Calculations on YFeB2O6 (R-3) with r2SCAN (remark: not the ground state) yield a harmonic mean of the directional hole effective masses of 1.604 mₑ and a largest single-site spin moment (m_max) of 4.137 μ_B. With PBEsol, we obtain for ordered Sn0.5Ge1.5SiN4 (R-3m) a harmonic mean of the directional hole effective masses of 0.672 mₑ, a Voigt–Reuss–Hill shear modulus of 176.5 GPa, a Young's modulus (Voigt–Reuss–Hill average) of 427.0 GPa, a c11 of 506.7 GPa and a c12 of 132.3 GPa. With PBEsol, we obtain for TiSiO4 (Cmmm) a harmonic mean of the directional hole effective masses of 1.791 mₑ, a Voigt–Reuss–Hill shear modulus of 149.7 GPa, a Young's modulus (Voigt–Reuss–Hill average) of 375.9 GPa, a polycrystalline Poisson's ratio ν (Hill average) of 0.256 and a longitudinal sound velocity v_l (polycrystalline) of 10.35 km s⁻¹. With PBEsol, we obtain for SrBa2O3 (P-3m1) a harmonic mean of the directional hole effective masses of 1.485 mₑ, a Voigt–Reuss–Hill shear modulus of 42.63 GPa, a Young's modulus (Voigt–Reuss–Hill average) of 109.0 GPa, a c11 of 134.6 GPa and a c12 of 52.38 GPa. Calculations on Ca2Ge2Te3Se (Pm) with GLLB-SC yield a harmonic mean of the directional hole effective masses of 1.374 mₑ. Calculations on AlPS2Se2 (C2) with WC yield a harmonic mean of the directional hole effective masses of 0.745 mₑ. With LMBJ, we obtain for YScN2 (P4/nmm) a harmonic mean of the directional hole effective masses of 0.408 mₑ. Calculations on ordered Zn2Ta0.5Nb0.5N3 (C2) with PBEsol (remark: doubtful) yield a harmonic mean of the directional hole effective masses of 0.683 mₑ.